DFT results

Task: estimate the CCSD(T)//ωB97X-D3(BJ) result for the removal of one oxygen atom from an isolated NbO(OH)3 molecule to leave Nb(OH)3 (remark: not checked against measurements; a ground state's spin is unsure).
Answer: ΔE_diss(0 K) 7.91 eV

Q: What does PBE0-D3(BJ)//ωB97X-D3(BJ) give for the gas-phase dissociation ScCp → Sc + Cp (remark: not checked against measurements)?
A: The ΔE_diss(0 K) is 3.77 eV.

Task: estimate the PBE0-D3(BJ)//ωB97X-D3(BJ) result for the removal of one chlorine atom from an isolated WCl(NH2) molecule to leave W(NH2) (remark: not checked against measurements; a ground state's spin is unsure).
Answer: ΔE_diss(0 K) 4.84 eV

Q: What does r²SCAN-D4//ωB97X-D3(BJ) give for the gas-phase dissociation Si(nBu)F3 → SiF3 + nBu (remark: not checked against measurements)?
A: The ΔE_diss(0 K) is 3.88 eV.

Task: estimate the r²SCAN-D4//ωB97X-D3(BJ) result for the gas-phase dissociation Co(EtCp)H → Co(EtCp) + H (remark: not checked against measurements).
Answer: ΔE_diss(0 K) 3.07 eV

Task: estimate the r²SCAN-D4//ωB97X-D3(BJ) result for gas-phase TiF3(OH) fragmentation yielding TiF3 and OH (remark: not checked against measurements).
Answer: ΔE_diss(0 K) 4.76 eV

Q: What does CCSD(T)//ωB97X-D3(BJ) give for the removal of one oxygen atom from an isolated COF2 molecule to leave CF2 (remark: not checked against measurements)?
A: The ΔE_diss(0 K) is 6.69 eV.

Q: What does B2GP-PLYP-D3(BJ)//ωB97X-D3(BJ) give for the gas-phase dissociation Zr(OH)4 → Zr(OH)3 + OH (remark: not checked against measurements)?
A: The ΔE_diss(0 K) is 5.40 eV.

Task: estimate the CCSD(T)//ωB97X-D3(BJ) result for gas-phase Si(NH2)2 fragmentation yielding Si(NH2) and NH2 (remark: not checked against measurements).
Answer: ΔE_diss(0 K) 4.25 eV

Task: estimate the ωB97M-V//ωB97X-D3(BJ) result for the gas-phase dissociation BH2(OEt) → BH(OEt) + H (remark: not checked against measurements).
Answer: ΔE_diss(0 K) 4.47 eV

Task: estimate the ωB97M-V//ωB97X-D3(BJ) result for gas-phase IrF(CO)2 fragmentation yielding IrF(CO) and CO (remark: not checked against measurements; includes a large, rough spin-orbit shift).
Answer: ΔE_diss(0 K) 2.26 eV

Task: estimate the B2GP-PLYP-D3(BJ)//ωB97X-D3(BJ) result for the removal of one bromine atom from an isolated RuClBr3 molecule to leave RuClBr2 (remark: not checked against measurements).
Answer: ΔE_diss(0 K) 2.35 eV